When a neutral gallium monovacancy (V<sub>Ga</sub>) in triclinic Li<sub>4</sub>GaAl<sub>3</sub>O<sub>8</sub> [P1] is calculated with r2SCAN meta-GGA, the total magnetic moment change ΔM upon vacancy formation is 3 μ_B.
When a neutral nitrogen monovacancy (V<sub>N</sub>) in tetragonal LuMnN [P4/nmm] is calculated with r2SCAN meta-GGA, the total magnetic moment change ΔM upon vacancy formation is 0.36 μ_B.